First-principles data

crystal  symmetry  method  remark  result
MgSc3N  Pm-3m, No. 221  r²SCAN  -  formation energy -0.90 eV/atom
P63/mmc Ru(0001) on Pm-3m VIr3(111)  -  r2SCAN+rVV10  -  work of separation 6.23 J/m²; shortest distance across 2.64 Å; contact potential -0.330 eV
monolayer HfS2 on Ag(111)  -  r2SCAN+rVV10  -  unrelaxed work of separation 0.740 J/m²; spacing 2.56 Å; work function of the contact 4.47 eV; change of vacuum level on adding the sheet 0.554 eV
I41/a CaWO4(101) on F-43m BAs(110)  -  r2SCAN+rVV10 with HSE06 band edges  -  valence offset (film less substrate) -3.17 eV; conduction offset (film less substrate) 0.656 eV
monoclinic Nb2O5(100) on tetragonal ZnF2(101)  -  r2SCAN+rVV10 with HSE06 band edges  -  valence offset (film less substrate) 1.13 eV; conduction offset (film less substrate) -0.912 eV
orthorhombic GeSe(100) covered by antifluorite Ir2P(111)  -  r2SCAN+rVV10 with HSE06 band edges  this method failed a lab check: a barrier's change between two metals on one substrate  electron barrier 0.713 eV; hole barrier 0.619 eV
Im-3m Li(111) on Pm-3m LaCd(111), fit 4  -  r2SCAN+rVV10  -  work of separation 1.48 J/m²; shortest distance across 2.65 Å; contact potential -0.676 eV
tetragonal TlInTe2(100) on hexagonal CdSe(10-10)  -  r2SCAN+rVV10 with HSE06 band edges  -  valence offset (film less substrate) 0.432 eV; conduction offset (film less substrate) -0.112 eV
orthorhombic PdS2(001) on orthorhombic Sr2Ge(001)  -  r2SCAN+rVV10 with HSE06 band edges  -  valence offset (film less substrate) -0.338 eV; conduction offset (film less substrate) -0.215 eV
monolayer PbI2 stacked on monolayer MoSi2N4  -  r2SCAN+rVV10 with HSE06 band edges  this method failed a lab check: barrier for holes  hole barrier from the lower sheet into the upper 0.823 eV
Fm-3m CeO2(110) on R-3m Sr3V2O8(01-12)  -  r2SCAN+rVV10 with HSE06 band edges  -  valence offset (film less substrate) 0.738 eV; conduction offset (film less substrate) -1.02 eV
orthorhombic Ti3B4(001)/rhombohedral Ti8C5(01-15) stack  -  r2SCAN+rVV10  -  work of separation 3.95 J/m²; shortest distance across 1.63 Å; contact potential -0.0245 eV